Compound & Symmetry & Theory & Lowest optical phonon frequency at Γ (imaginary shown as negative) [cm^-1] \\
\hline
TiHfSi & P63/mmc & PET-MAD-S 1.6 (machine-learned potential) & 117.6 \\
Cd4SSeTe2 & Pm & PET-OMAD-S (machine-learned potential) & 29.20 \\